Computed values

Within optB88-vdW, rutile-type IrO2 (-1.2% isotropic strain within the (110) plane) is found to have a density of states within about 0.2 eV of the Fermi level of 0.481 states/eV per atom.